Sc4Rh2Ga (R-3m), (0001) surface, 21.8 Å film by PBEsol → specific surface energy 1.1 J m-2
rhombohedral BaCa6 (No. 148), (10-10) slab, 9.5 Å thick by AM05 → specific surface energy 0.7 J m-2
orthorhombic BaCu2HfSe4 (No. 23), (010) slab, 11.5 Å thick by r²SCAN → specific surface energy 0.2 J m-2
tetragonal VCo3Ga2 (No. 123), (110) slab, 5.7 Å thick by r²SCAN (remark: doubtful) → specific surface energy 1.7 J m-2
tetragonal ZnIn2SnSb4 (No. 121), (100) slab, 6.4 Å thick by PET-MAD-S 1.6 (machine-learned potential) → specific surface energy 0.7 J m-2
hexagonal MnAl6Si2 (No. 189), (10-10) slab, 11.8 Å thick by LDA (remark: doubtful: it includes the strain energy of another functional's geometry) → specific surface energy 1.1 J m-2
monoclinic Nb2WMo8 (No. 12), (001) slab, 13.6 Å thick by MACE-MPA-0 (machine-learned potential) → specific surface energy 3.0 J m-2
cubic Fe3As (No. 221), (111) slab, 8.3 Å thick by PBEsol → specific surface energy 1.4 J m-2